Computed values

spinel ZnGa2O4 (Fd-3m) | PW91 | computed VBM–CBM gap: 2.29 eV
MgGaInO4 (R3m), (11-20) facet, 8.4 Å slab | PBE | computed VBM–CBM gap: 1.84 eV